| crystal | symmetry | functional | result |
|---|---|---|---|
| Hf3Pt2Al4 | No. 12 | r2SCAN meta-GGA | interband ε_2 averaged over 800–2500 nm 34 |
| TlCdBr2Cl | No. 123 | r²SCAN+rVV10 | calculated band gap 1.82 eV |
| CaAu(SeO3)2 | No. 15 | r2SCAN meta-GGA | formation energy relative to the convex hull 88 meV per atom; atomization energy per atom 3.97 eV atom⁻¹; crystal density 5.32 g/cm^3; spin-orbit-corrected formation energy per atom -1.210 eV atom⁻¹ |
| BaAgSbSe3 | No. 11 | r²SCAN+rVV10 | effective mass of electrons 0.32 m0 |